Simulation summary

formula  symmetry  case  functional  work function [eV]
Hf1 N3 Zr2(101̄0) slab  P3̄m1, no. 164  8.4 Å film  DFT-PBE  3.76
Pt2GeSi  Pmma  (100) surface, 4.9 Å film  vdW-DF  4.87
Pt3Au  Pm-3m  (111) surface, 6.9 Å film  DFT-PBE  5.70
Ge1 Ru1(110) slab  Pm3̄m, no. 221  17.0 Å film  r2SCAN+rVV10  4.91
Ni1 Si1  -  (100)-oriented film, about 8 Å thick, with Al for the outermost Si  DFT-PBEsol  4.19
Al2 Cd1  -  (100)-oriented film, about 9 Å thick ({110} on the underlying cubic axes), with Ge for the outermost Cd  DFT-PBE  3.90
Mn1 Ni2 Si1(110) slab  Fm3̄m, no. 225  4.0 Å film  DFT-PBE  4.33
CoMoS2Se2  Cm  sheet, 2 layers  DFT (LDA)  4.84
C1 Ge1 Si2(112̄0) slab  P3m1, no. 156  5.1 Å film  DFT-PBE  5.06
Cl1 O1 V1  Pmmn, no. 59  atomically thin sheet, 2 layers  PBE+D3(BJ)  5.18
Hf1 Mo1 N2(112̄0) slab  P6̄m2, no. 187  4.5 Å film  DFT (r2SCAN)  3.74
Mo1 Ti1(100) slab  Cmmm, no. 65  7.9 Å film  DFT (LDA)  3.26